First-principles data

Compound  Case  Theory  Remark  Post-adsorption work function φ [eV]
bare Cu(111)  reacted WO2Cl2 (split into ClO2W (on Cu) and Cl (on Cu)), coverage 1.14 per nm²  r2SCAN on r2SCAN+rVV10 geometries  other products may be lower  5.13
CoSi2(111) without adsorbates, its outer trilayer consisting of one Co plane between two Si planes  intact adsorbed ZrCp(NMe2)3, coverage 0.91 per nm²  r2SCAN on r2SCAN+rVV10 geometries  partly dissociated, with a bond stretched by over 18%  4.23
structurally distorted (100)-oriented cubic TaN with a bare surface  intact adsorbed ZrCl4, coverage 0.65 per nm²  r2SCAN on r2SCAN+rVV10 geometries  the thin slab distorts; the surface is metastable, as it has a lower form  3.62
H/Ru(0001) (1 ML, fcc hollow)  reacted Ta(NtBu)(NEt2)3 (turned into C16H40N4Ta (with H from the slab, with no bond to the surface)), coverage 0.63 per nm²  r2SCAN on r2SCAN+rVV10 geometries  other products may be lower  3.18